Calculated properties

## zinc blende indium monophosphide [F-43m], Bi_In, neutral defects at 1e20 cm⁻³
r²SCAN + T-matrix and Boltzmann transport results
remark: this method missed its lab check
average phonon-defect relaxation rate 1/τ at 0.5 THz, mass mismatch only: 0.038 ns⁻¹
average phonon-defect relaxation rate 1/τ at 1 THz, mass mismatch only: 1.3 ns⁻¹
average phonon-defect relaxation rate 1/τ at 1.5 THz, mass mismatch only: 36 ns⁻¹
average phonon-defect relaxation rate 1/τ at 2 THz, mass mismatch only: 25 ns⁻¹
average phonon-defect relaxation rate 1/τ at 3 THz, mass mismatch only: 14 ns⁻¹

## amorphous 3:2:1 indium-gallium-zinc oxide, O atom (neighbours Ga at 1.82 Å (which has 4 O), Ga at 1.93 Å (4 O), In at 2.08 Å (5 O); 2.7 Å from the defect) at an O vacancy (charge +2; the missing O was bonded to 2 In and 1 Ga; nearest metals In at 2.0 Å, In at 2.4 Å, Ga at 2.6 Å, Ga at 3.0 Å and Ga at 3.4 Å)
LAK ΔSCF on r²SCAN geometries results
remark: not checked against measurements; a learned potential made the glass; without the cell's charged background, about 0.2 eV higher per unit of positive charge
ΔEB(O 1s) with respect to the pristine-film O average: 0.81 eV

## elementary step OH* + * → H* + O* on Rh(111) with 11.9 O/nm² pre-adsorbed, A = 1.01 nm²
rev-vdW-DF2 results
remark: not checked against measurements
reaction energy E_rxn, non-interacting separate adsorbates: 0.61 eV

## a free-standing (100) film of 4 cation layers cut from θ (C2/m) Al2O3, indexed on a 11.8 × 2.9 × 5.6 Å cell, bare
r²SCAN+rVV10 results
remark: not checked against measurements; the k-mesh can miss a band edge
mean ionization potential (IP) of the top and bottom surfaces: 7.23 eV
mean electron affinity of the two faces: 1.98 eV
calculated VBM–CBM gap (counting any surface states): 5.3 eV

## monoclinic zirconium(IV) oxide, V_O, 3-fold O site, q = +2, 1e20 cm⁻³ defects, no phonon-carrier scattering, a < b < c setting
r²SCAN + T-matrix and Boltzmann transport results
remark: this method missed its lab check on dopants that give free carriers; the defect's scattering is probably a little low; the host's anharmonic force constants fit less well than usual; a lower structure may have been missed; this charge state may not be the stable one
lattice thermal conductivity κ_lat in the [100] direction at 300 K: 8.94 W/(m·K)
lattice contribution to the thermal conductivity along [010] at 300 K: 10.2 W/(m·K)
κph (⊥ ab, T = 300 K): 7.95 W/(m·K)

## 4H-SiC [P63mc], N on C's site next to a vacancy of Si, 4H polytype, charge 0, spin 3/2, on the hexagonal site of C and the quasi-cubic site of Si, about Cs symmetry, nucleus: Si with 4 C at 1.84 to 1.89 Å, 1.84 Å from the atom with the most spin, mean of 2 alike
PBEsol on HSE06 geometries results
remark: a state with opposed spins is lower; not HSE06's ground state; the isotropic part lacks core polarization
isotropic ²⁹Si hyperfine parameter A_iso: 9.04 MHz
axial spin-dipolar term b of the ²⁹Si A-tensor (A∥ = a_iso + 2b): 0.08 MHz

## gaseous NH2⁺, cation of: amino radical
ωB97M-V//ωB97X-D3(BJ) results
multiplicity of the most stable spin state: 3

## substitutional Ag at the Si site 0.3 Å below the Ni/Si-terminated NiSi(111) surface, crystal axes b, a, c in order of increasing length
RPBE on rescaled rev-vdW-DF2 geometries results
remark: the same calculation in rev-vdW-DF2 missed its lab check on pure metals
Ag_Si defect formation energy with chemical potentials from solid Ag and solid Si: 0.82 eV
solute segregation energy (zero at the corresponding site 4.9 Å deep, negative where this site is more stable): -1.00 eV

## *CHCHCHCHCHC → *CHCHCH + *CHCHC on the Si-terminated (112) facet of tetragonal-phase MoSi2
RPBE//rev-vdW-DF2 results
barrier height from the adsorbed reactant to the transition state: 1.56 eV

## conversion of [Cu(CN)(H2O)3] to [Cu(CN)2(H2O)2]⁻ in water by uptake of one CN⁻ anion and loss of H2O, ligand, in any protonation state: cyanide
PBE0-D3(BJ)/SMD//B3LYP-D4 with no outer waters results
remark: the same calculation in ωB97M-V/SMD missed its lab check; the method's mean absolute error on like measurements is 8.8 log units
log10 of the association constant at 25 °C: 15.1

## gaseous GeCl2Br⁻, singlet, anion of: bromodichlorogermyl radical
ωB97X-D3(BJ) results
central atom–ligand distance d(Ge–Cl): 2.283 Å
distance between Ge and Br: 2.457 Å
Br–Ge–Cl angle: 97 °
Cl–Ge–Cl valence angle: 97 °

## a-InGaZnO4 model prepared by cooling at 270 K/ps, O atom (neighbours Ga at 1.84 Å (which has 4 O), Ga at 2.00 Å (4 O), In at 2.21 Å (5 O); 2.5 Å from the defect) at an O vacancy (charge +1; the missing O was bonded to 1 In and 2 Ga; nearest metals Ga at 1.5 Å, Ga at 1.7 Å, In at 2.4 Å, In at 3.4 Å and In at 3.7 Å)
DFT-r2SCAN results
remark: not checked against measurements; a learned potential made the glass; this form is never the stable one in HSE06
one-third of the trace of the ¹⁷O hyperfine tensor: -132 MHz
oxygen-17 principal hyperfine parameter A of smallest magnitude: -116 MHz
principal ¹⁷O HFCC (middle in magnitude): -117 MHz
largest-magnitude ¹⁷O A-tensor principal component: -164 MHz

## an isolated pair of neutral Nb and Sb atoms, lowest electronic state found, head-on collision, by centre-of-mass energy
scalar-relativistic CCSD(T) results
remark: not checked against measurements
distance of closest approach at 1 eV: 2.010 Å
distance of closest approach at 3 eV: 1.928 Å
distance of closest approach at 10 eV: 1.759 Å
distance of closest approach at 30 eV: 1.523 Å
distance of closest approach at 100 eV: 1.225 Å
distance of closest approach at 300 eV: 0.952 Å

## Mg-Ti co-doped wurtzite AlN with 4.17% Mg and 4.17% Ti on the cation sites, zero stress, single Al44Mg2Ti2N48 SQS, monodomain state
DFT (LDA) results
remark: not checked against measurements
elastic stiffness C11: 377 GPa
elastic stiffness C12: 145 GPa
elastic stiffness C13: 118 GPa
elastic stiffness C33: 336 GPa
elastic stiffness C44: 111 GPa

## initially bare bixbyite Y2O3(111), after adsorbing 9.3 HF per nm², removal of one surface atom as YF3(g), 1.94 nm² cell
r²SCAN+rVV10 results
remark: not checked against measurements; a rebuilt layer, which a real surface needn't reach; an upper bound
removal energy at the easiest site found, with any ligands taken from the surface: 5.51 eV

## monoclinic hafnium(IV) oxide [P2_1/c], Na_Hf, charge -2, spin 1/2, about C1 symmetry, nucleus: Hf with 7 O at 1.98 to 2.28 Å, 4.68 Å from the atom with the most spin
DFT-HSE06 results
remark: this charge is never the stable one; the isotropic part lacks core polarization
¹⁷⁷Hf HFC principal value Aii (lowest in magnitude): 1.66 MHz
hafnium-177 hyperfine interaction tensor eigenvalue with the middle absolute value: 1.67 MHz
principal component of A(¹⁷⁷Hf) with the largest absolute value: 2.53 MHz

## Pca2₁ ZrO2 with 12.5% Y on cation sites and 6.25% F on anion sites, 0 GPa, one Zr28Y4O60F4 quasirandom supercell, spatially uniform +P to −P switching, cross-plane oxygen motion through Pbcm
DFT (LDA) results
remark: the same calculation in r2SCAN+rVV10 missed its lab check; real films switch at far lower fields
intrinsic switching field from the maximum slope of the energy path, forward: 14.8 MV/cm
intrinsic Ec from the steepest slope of the path (backward): 14.9 MV/cm

## gas-phase reaction AlH3 → AlH + H2
rev-vdW-DF2//PBE0-D3(BJ) results
remark: the same calculation in ωB97M-V missed its lab check
reaction enthalpy at 298 K: 112.1 kJ mol⁻¹

## the gas-phase dissociative electron attachment e⁻ + MoF4(NH2) → MoF3(NH2) + F⁻
PBE0-D3(BJ)//ωB97X-D3(BJ) results
remark: not checked against measurements
0 K thermochemical threshold energy: 1.30 eV

## α-cristobalite SiO2(101) surface with 4.9 single silanol groups per nm², Ru atom (in C8H8O2Ru; bonded to 6 C, and to O of the surface) of the adsorbed product of the step Ru(chd)(CO)3 → Ru(chd)(CO)2* + CO (chd = 1,3-cyclohexadiene), adsorption density 0.61 nm⁻²
r²SCAN ΔSCF on r²SCAN+rVV10 geometries results
remark: not checked against measurements; the product may have lower forms; less sure for a transition metal in a compound
core-level Ru 3d5/2 binding-energy shift (relative to Ru bonded to 7 C in gaseous Ru(chd)(CO)3): -0.94 eV
initial-state part of the Ru 3d5/2 shift (relative to Ru bonded to 7 C in gaseous Ru(chd)(CO)3): -0.47 eV
final-state (screening) part of the Ru 3d5/2 shift (relative to Ru bonded to 7 C in gaseous Ru(chd)(CO)3): -0.47 eV

## 5-fold site of α-AlF3(01-12), ligand transfer F* + Si(CH3)4 → CH3* + SiF(CH3)3, which hands CH3 to a top Al atom (originally bonded to 5 F), cell area 1.92 nm²
r²SCAN+rVV10 results
new C–Al bond length in the product: 1.96 Å

## gas-phase reaction In(NEtMe)3 → InH(NEtMe)2 + MeN=CHMe
PBE0-D3(BJ) results
remark: not checked against measurements
reaction enthalpy at 298 K: 73.2 kJ mol⁻¹
ΔS(298 K, 1 bar) for the reaction: 186 J/(mol K)

## Na dissolved interstitially in amorphous silicon nitride SiN:H with 20% H, electron chemical potential at midgap
DFT-r2SCAN results
remark: not checked against measurements; the glass is a bond-switching model; the guest binds to a flaw of the glass in some cells
energetically favored charge state: 1 e

## monoclinic gallium sesquioxide, Fe_Ga–H_i, charge +1, at a 6-fold site of Ga, Cs symmetry, local vibrational mode: the 2nd highest of 3, a bend or wag of H across its bond to O
DFT-r2SCAN results
mode kinetic energy fraction on the defect H: 0.96
modal KE fraction (O neighbour, 1.06 Å from defect H): 0.03

## dissociative attachment process e + CHFBrI → I + CHFBr⁻ in the gas phase
ωB97M-V//ωB97X-D3(BJ) results
remark: not checked against measurements
0 K thermochemical threshold energy: 0.65 eV

## t-Hf0.5Zr0.5O2:Y (P42/nmc) with 12.5% Y on the cation sublattice and 3.12% charge-compensating V_O on the O sublattice, lattice-matched to the polar phase's (001) plane under 0% biaxial strain, own minimum-energy orientation, cation disorder from a single Hf14Zr14Y4O62 SQS
r²SCAN+rVV10 results
remark: the tetragonal cell is distorted, and is tetragonal only on average
mean qB(Y): 2.26 e
mean qB(Hf): 2.73 e
mean qB(Zr): 2.69 e
mean qB(O): -1.37 e

## anatase-type TiO2 with Zr occupying 3 of the Ti sites in 8 formula units, one SQS realization, zero-stress geometry, s.g. P2, axes in the parent anatase setting with a ≤ b
DFT (LDA) results
remark: the same calculation in PBEsol on the r2SCAN+rVV10 structure missed its lab check
aa component of the electronic dielectric tensor: 5.92
b-axis optical permittivity: 5.92
ε^∞_cc: 5.39

## CO on Si-terminated Mo5Si3(110)
optB88-vdW//rev-vdW-DF2 results
remark: the same calculation in rev-vdW-DF2 missed its lab check on binding energies
free energy of adsorption with harmonic vibrational contributions at 200 °C and 10 Pa: -0.46 eV
free energy of adsorption with harmonic vibrational contributions at 300 °C and 10 Pa: -0.23 eV
free energy of adsorption with harmonic vibrational contributions at 400 °C and 10 Pa: 0.00 eV

## amorphous oxide of In and Zn in the atomic ratio 1:3, In atom (bonded to 5 O; to 6 O without the defect; 2.66 Å from the defect) at an O vacancy (charge +2; the missing O was bonded to 2 In and 2 Zn; nearest metals Zn at 1.8 Å, Zn at 2.4 Å, In at 2.6 Å, Zn at 2.6 Å and In at 2.7 Å)
DFT-r2SCAN results
remark: such values missed their lab check, which had only other elements; a learned potential made the glass
¹¹⁵In nuclear quadrupole coupling constant (C_Q): 332 MHz
quadrupolar asymmetry: 0.14

## bcc-Mo(110)/4-monolayer bcc-Ta(110)/bcc-Mo(110) stack, bottom layer first, strain at most 3.1%, close-packed rows parallel
DFT-r2SCAN results
remark: this method missed its lab check; an idealized interface
Wad of the Ta/upper Mo interface: 5.99 J/m^2

## hafnium diboride [P6/mmm]
PBEsol on r²SCAN geometries results
enthalpy of formation: -1.1 eV/atom
observed: formation enthalpy -336.6 kJ/mol, or -1.163 eV/atom (hexagonal, 298 K)

## cyclo[C(CH2)CHCHCHCH]* + * → cyclo[C(CH2)CCHCHCH]* + H* on Al3Sc(111) (Al/Sc-terminated)
rev-vdW-DF2 results
breaking C-H bond distance at the TS: 1.71 Å
TS imaginary mode frequency with a frozen slab (absolute value): 1337 cm^-1
net Bader charge of the adsorbate at the transition state: -2.11 e
ZPE(TS) − ZPE(reactant state): -0.21 eV